Simulation summary

Compound; Symmetry; Functional; Density [g/cm³]; Energy above competing phases [meV/atom]
VNiLa₂O₆; P1̄; r2SCAN+U; 6.74; 4